Calculated properties

- orthorhombic Nb6Se3S (space group Amm2): MS-B86bl mean density of states in a window of roughly ±0.4 eV centred on EF 0.511 states/eV per atom
- Mn6IrCo (space group P-6m2), Zn substituting for Co, 1 in 6: r2SCAN meta-GGA mean density of states in a window of roughly ±0.4 eV centred on EF 1.017 states/eV per atom
- orthorhombic MoTi3Si4 (space group Pmmm): optPBE-vdW mean density of states in a window of roughly ±0.4 eV centred on EF 0.637 states/eV per atom
- cubic Mo5Ta3 (space group Im-3m), neutral V(Ta), 32-atom simulation cell: HSE06 hybrid DFT mean density of states in a window of roughly ±0.4 eV centred on EF 0.560 states/eV per atom
- trigonal Ga2AlCu3Te6 (space group P31m): PBEsol+D3(BJ) mean density of states in a window of roughly ±0.4 eV centred on EF 0.233 states/eV per atom, excess enthalpy over a mechanical mixture of P3m1 CuGaTe2 and P3m1 CuAlTe2 -0.540 meV per atom
- monoclinic Ga5Ir6Fe (space group C2/m), Ge(Ga) (site 3 of 3), 1 of 10 replaced: DFT (PBEsol) mean density of states in a window of roughly ±0.4 eV centred on EF 0.689 states/eV per atom, spin polarization P close to the Fermi level -39.13 %, total magnetic moment per cell 7.909 μB, maximum local spin moment 3.074 μB
- YScAl2 (space group P4/mmm): rSCAN mean density of states in a window of roughly ±0.4 eV centred on EF 0.446 states/eV per atom
- rhombohedral Fe2Ce5B6 (space group R-3m): BEEF-vdW (remark: doubtful: this method may have relaxed the cell to another structure than the given one) mean density of states in a window of roughly ±0.4 eV centred on EF 1.176 states/eV per atom
- TaSn3SSe7 (space group P3m1): rVV10 mean density of states in a window of roughly ±0.4 eV centred on EF 0.252 states/eV per atom
- famatinite-type Cu3AsSe4: N12 mean density of states in a window of roughly ±0.4 eV centred on EF 0.344 states/eV per atom
- orthorhombic BiSc4S3 (space group Pmmm): OFR2 mean density of states in a window of roughly ±0.4 eV centred on EF 0.534 states/eV per atom
- monoclinic WHf3C4 (space group C2/m): DFT-LDA mean density of states in a window of roughly ±0.4 eV centred on EF 0.227 states/eV per atom
- orthorhombic SnGa2Ca (space group Pnma): r2SCAN meta-GGA mean density of states in a window of roughly ±0.4 eV centred on EF 0.241 states/eV per atom
- tetragonal In5CoLa (space group P4/mmm): DFT-LDA mean density of states in a window of roughly ±0.4 eV centred on EF 0.471 states/eV per atom
- cubic copper chromite (CuCr2O4) (space group Fd-3m), neutral O(i), 28-atom simulation cell: DFT (PBEsol) mean density of states in a window of roughly ±0.4 eV centred on EF 0.500 states/eV per atom, spin polarization P close to the Fermi level 97.78 %, total magnetic moment per cell 20 μB, maximum local spin moment 2.330 μB
- monoclinic Al5Ag4Ni (space group Pm), neutral V(Al) (site 4 of 5), 40-atom simulation cell: HSE06 hybrid DFT mean density of states in a window of roughly ±0.4 eV centred on EF 0.236 states/eV per atom
- Co2ZrSi2 (space group I4/mmm), Cd substituting for Co, 25% Cd: DFT-LDA mean density of states in a window of roughly ±0.4 eV centred on EF 0.615 states/eV per atom
- rhombohedral Ta8GeS15 (space group R3m): r2SCAN+rVV10 mean density of states in a window of roughly ±0.4 eV centred on EF 0.476 states/eV per atom
- Ba2Mg3Al (space group R-3m), neutral Mg vacancy, 24-atom cell: DFT (PBEsol) mean density of states in a window of roughly ±0.4 eV centred on EF 0.824 states/eV per atom
- YZr5In6 (space group Immm): r2SCAN meta-GGA mean density of states in a window of roughly ±0.4 eV centred on EF 0.661 states/eV per atom
- tetragonal ZnRu2O6 (space group P4_2/mnm): rVV10 (remark: doubtful: the average over energy may be far from the value at the Fermi level itself, and can even change the other way) mean density of states in a window of roughly ±0.4 eV centred on EF 0.586 states/eV per atom
- Ca2MgCu2 (space group P-3m1): r2SCAN-L mean density of states in a window of roughly ±0.4 eV centred on EF 0.672 states/eV per atom
- Mg5LaY2 (space group I4/mmm), neutral B interstitial, 40-atom cell: HISS mean density of states in a window of roughly ±0.4 eV centred on EF 0.492 states/eV per atom
- Zr4CoNi (space group I422), neutral Zr vacancy, 24-atom cell: HSE12s mean density of states in a window of roughly ±0.4 eV centred on EF 0.890 states/eV per atom